First-principles data

crystal	symmetry	case	method	remark	E_form [eV/atom]
Ti₂TaS₂Se₄	P3m1	-	LDA	doubtful: it includes the strain energy of another functional's geometry	-1.14
BaCaHgP₂	P1	P1-type order, 57% pairs of dissimilar atoms	r²SCAN	-	-0.97
CaIr₂In₂	I4/mmm	starting from the I4/mmm structure	rMS-RPBEl	-	-0.24
Ca₄SnTe₅	I4/mmm	-	PET-MAD-S 1.6 (machine-learned potential)	-	-1.60
TaWIr6	P-6m2	-	LDA	doubtful: it includes the strain energy of another functional's geometry	-0.54
Ba3Sb2P	P-62m	-	MACE-MPA-0 (machine-learned potential)	-	-0.99
Mn₂IrNi₃Ga₂	P-4m2	-	SevenNet-l3i5 (machine-learned potential)	-	-0.32
TaFe₂B₄	Immm	-	r²SCAN	doubtful: it includes the strain energy of another functional's geometry	-0.40
GeCSn6	Cmm2	-	GGA-PBEsol	-	0.47
CoSnF₆	I4/m	FM	GGA-PBEsol	doubtful: the run may have ended in a false, metastable or unconverged electronic or spin state	-2.14
K₂SrZn₂Se₃S	P-1	-	GGA-PBEsol	doubtful: it relaxed to a cell whose proportions differ from the given one's by over 8%	-1.19
Cu₃AsTe₄	Pm	-	PET-OMat-S (machine-learned potential)	-	-0.01
Na2MgZrSeS3	C2/m	C2/m order with 44% unlike pairs	PET-OMAD-S (machine-learned potential)	-	-1.43
Ti₃RuZn₂	P4/mmm	-	OFR2	doubtful: it includes the strain energy of another functional's geometry	-0.40
Mn₁₄CrCo	P4/mmm	-	MACE-MPA-0 (machine-learned potential)	-	0.00
Al₃Y₃AgCuHg	P-6	-	r²SCAN	-	-0.53